Computed values

RPBE on r2SCAN geometries predicts that vacancy-mediated migration of Al in TaN in P-62m, No. 189 (replacing tantalum, with a tantalum-site vacancy as its partner) (remark: not checked against measurements; activation energies built on it missed their lab check) has a migration barrier (within the (001) plane) of 3.49 eV, a upper bound on the migration barrier (in all three dimensions) of 4.55 eV and a top of the highest hop in which the guest moves (above the lowest guest-vacancy pair) of 0.39 eV.